First-principles data

Q: What does PW6B95-D3(BJ)//ωB97X-D3(BJ) give for the gas-phase reaction Ru(acac)2(CO) + C6H5OH → RuH(OC6H5)(acac)2(CO) (second reactant: a molecular model of a phenolic hydroxyl; surface modeled: an oxidised carbon mask, or a resist; acac: acetylacetonate) (remark: not checked against measurements; the saddle lies below the product)?
A: The ΔH‡(298 K) relative to separated reactants on the singlet surface is 120.6 kJ mol⁻¹.

Task: estimate the CCSD(T)//ωB97X-D3(BJ) result for the protonolysis channel of the gas-phase RhCl3 + HN(CH3)2 reaction leading to Rh(N(CH3)2)Cl2 + HCl (remark: the same calculation in ωB97M-V missed its lab check on activation energies; the saddle lies below the separated products; a ground state's spin is unsure; its basis overbinds saddles with such heavy atoms, so the barrier is probably too low).
Answer: ΔH‡(298 K) relative to separated reactants on the singlet surface -67.1 kJ mol⁻¹